Calculated properties

## diamond cubic Si, Ta at an interstitial site, charge +1, spin 1, about C3v symmetry, nucleus: Si with 4 Si at 2.33 to 2.36 Å, 4.82 Å from the atom with the most spin, mean of 3 alike
HSE06 hybrid DFT results
remark: the ground state is unsure; sensitive to the k-mesh; the isotropic part lacks core polarization
²⁹Si A-tensor principal component of least magnitude: -14.5 MHz
intermediate-magnitude principal value of the ²⁹Si hyperfine tensor: -14.7 MHz
²⁹Si principal hyperfine coupling constant of largest magnitude: -19.6 MHz

## 4H-SiC, B at an interstitial site, 4H polytype, charge +2, spin 1/2, about C3v symmetry, nucleus: Si with 4 C at 1.88 to 1.91 Å, 3.93 Å from the atom with the most spin, mean of 3 alike
HSE06 hybrid DFT results
remark: the isotropic part lacks core polarization
²⁹Si A-tensor principal component of least magnitude: -6.32 MHz
intermediate-magnitude principal value of the ²⁹Si hyperfine tensor: -6.52 MHz
²⁹Si principal hyperfine coupling constant of largest magnitude: -7.53 MHz

## beta-Si₃N₄, Fe incorporated on the Si sublattice, charge -2, spin 2, about Cs symmetry, nucleus: Si with 4 N at 1.65 to 1.75 Å, 2.99 Å from the atom with the most spin
HSE06 hybrid DFT results
remark: the isotropic part lacks core polarization
²⁹Si A-tensor principal component of least magnitude: 0.05 MHz
intermediate-magnitude principal value of the ²⁹Si hyperfine tensor: 0.25 MHz
²⁹Si principal hyperfine coupling constant of largest magnitude: -1.51 MHz

## alpha-quartz SiO₂, complex of N incorporated on the O sublattice and N incorporated on the O sublattice, charge -1, spin 1/2, about C1 symmetry, nucleus: Si with 1 N at 1.63 Å and 3 O at 1.64 to 1.65 Å, 3.56 Å from the atom with the most spin
HSE06 hybrid DFT results
remark: HSE06, which gave the structure, may spread the hole too far; the isotropic part lacks core polarization
²⁹Si A-tensor principal component of least magnitude: 9.17 MHz
intermediate-magnitude principal value of the ²⁹Si hyperfine tensor: 14.8 MHz
²⁹Si principal hyperfine coupling constant of largest magnitude: 15.5 MHz